Calculated properties

CH3 adsorbed on bare W(110), coverage 0.88 per nm², intact by rev-vdW-DF2 → closest bonding distance of adsorbate C to surface W 2.28 Å